Simulation summary

trigonal Rb3Sm(BO3)2 in P-3m1 by r²SCAN (remark: 4f levels left out) => E_hull 0.0 meV/atom, calculated density 4.38 g/cm³
tetragonal Y5AlTe4 in I4/m by r2SCAN+rVV10 => bulk modulus B 62 GPa
tetragonal Sr2NiPt3Si4 in P-4m2 by r²SCAN => bulk modulus B 119 GPa
hexagonal SrZrCu4Al2 in P-6m2 by r²SCAN => C11 176 GPa, C12 55.6 GPa, C13 41.9 GPa, C33 94.1 GPa, C44 31.8 GPa
Y4Sc3S8 in C2/m by r²SCAN (remark: metallic, and in good metals electrons carry most of the heat) => Pugh ratio (K/G) 1.52, speed of sound (longitudinal) 6.36 km/s, transverse sound velocity 3.76 km/s, average sound velocity 4.17 km/s, Debye temperature 451 K, minimum lattice thermal conductivity κ_min 1.0 W/m-K
orthorhombic La2Pt2Ge in Immm by r²SCAN => average interband contribution to Im(ε) in the 800–2500 nm range 30
triclinic CaAg4F6 in P1 by r²SCAN => hole mass along an axis tilted 12° from [10−1] 3.5 mₑ, hole mass along an axis tilted 27° from [101] 26 mₑ, effective mass of holes at 5° to the ac-plane normal 45 mₑ
monoclinic Sr4Sn5Si2 in P2/m by r²SCAN => interband contribution to ε2 at 3 eV 11, interband contribution to ε2 at 5 eV 6.1
LaMg2In2 in P4/nmm by r²SCAN => L* 80, CIE a* -1, b* (CIELAB color) 1, colour coordinate C* (CIELAB) 1
Y3Ge2S in Immm by r²SCAN => ΔEf -1.42 eV/atom
WCrSi4 in P4/mmm by r²SCAN => real part of the dielectric constant at a wavelength of 633 nm 22, imaginary part of the dielectric function at 633 nm 9.6
orthorhombic HfTi2NiCu2Al3 in Amm2 by r²SCAN => mean atomic volume 14.9 Å^3/atom
hexagonal CaLaPd8B2 in P6/mmm by r²SCAN => avg. Bader vol. (Ca) 14.6 Å³, avg. Bader vol. (La) 19.7 Å³, avg. Bader vol. (Pd) 18.5 Å³, avg. Bader vol. (B) 7.2 Å³
tetragonal La2ScIr4Sb3 in P-4m2 by r²SCAN => closest Ir–Sb contact distance 2.60 Å, closest Sc–Ir contact distance 2.70 Å, closest La–Sb contact distance 3.32 Å
tetragonal La4PdIn3 in P4/mmm by r²SCAN => small-sphere absorption in water over the 400–700 nm range 19 μm²/μm³, small-sphere absorption in water over the 700–1350 nm range 5.4 μm²/μm³
monoclinic Na2Cu2Te3 in C2/m by r2SCAN+rVV10 => total DOS at the Fermi energy calculated with SOC 0.35 per eV per atom
monoclinic LaH(CN2) in P21/m by r²SCAN => ΔEf -0.89 eV/atom
RbAuNpSe3 in Cmcm by r2SCAN+rVV10 => theoretical smallest direct band-gap energy Eg,dir 0.83 eV, theoretical Eg (with SOC) 0.66 eV
IrZnIn4 in I4/mcm by r²SCAN => unscreened Drude plasma energy 4.20 eV, minimum Drude plasma frequency over polarization directions 4.02 eV, position of the lowest plasmon resonance 12.97 eV, total solar absorptance of an opaque surface 40 %, VLT (10 nm film) 22 %, width of the hyperbolic frequency range 0.00 eV
Ni9GaSn2 in P4/mmm by r²SCAN => maximum spin moment within an atomic sphere 0.50 μB
rhombohedral Cs3In2Cl9 in R-3c by r2SCAN+rVV10 => avg. Bader vol. (Cs) 36.4 Å³, avg. Bader vol. (In) 13.8 Å³, avg. Bader vol. (Cl) 30.9 Å³
tetragonal Ca4AgSn3 in P4/mmm by r²SCAN => theoretical energy gap 0.00 eV
monoclinic K5IrO6 in C2/m by r²SCAN => net magnetization 0.00 μB/atom
orthorhombic Sc2Zn3Al3 in Pmmm by r²SCAN => elastic shear modulus 65.9 GPa, modulus of elasticity 159 GPa, Poisson's ratio (μ) 0.20, calculated density 4.57 g/cm³, bulk modulus under hydrostatic loading 89.0 GPa, universal anisotropy 0.23
orthorhombic gallium orthotantalate in Pbcn by r²SCAN => effective electron mass in the b direction 0.63 mₑ, conduction-band effective mass along a 0.99 mₑ, conduction-band effective mass along c 1.2 mₑ
CsRbBiF6 in P-31c by r²SCAN => mean net atomic charge of Cs from Bader analysis 0.95 e, mean net atomic charge of Rb from Bader analysis 0.92 e, mean net atomic charge of Bi from Bader analysis 2.53 e, mean net atomic charge of F from Bader analysis -0.73 e
orthorhombic Zr3C in Immm by r²SCAN => real part of the dielectric constant at a wavelength of 633 nm 1.7, imaginary part of the dielectric function at 633 nm 16
monoclinic Ag3GeF7 in Cm by GW (G₀W₀@r2SCAN) => QP weight at the VBM 0.75, quasiparticle residue at the bottom of the conduction band 0.83
orthorhombic TiTa14Nb in Cmmm by r²SCAN => mean net atomic charge of Ti from Bader analysis 1.06 e, mean net atomic charge of Ta from Bader analysis -0.08 e, mean net atomic charge of Nb from Bader analysis 0.03 e
hexagonal CaZrAu2Ga2 in P-6m2 by r²SCAN => g(EF) 0.23 per eV per atom
La3Ga in Pm-3m by r²SCAN => C11 56.6 GPa, C12 33.5 GPa, C44 21.6 GPa
orthorhombic CaAg2ZrF8 in Pmmm by r²SCAN => per-atom electron population of the occupied Ag(4d) states 10, occupied Ag 4d band centre relative to the VBM -0.63 eV, per-atom electron population of the occupied Zr(4d) states 1.4, occupied Zr 4d band centre relative to the VBM -5.78 eV, per-atom electron population of the occupied F(2p) states 5.7, occupied F 2p band centre relative to the VBM -4.16 eV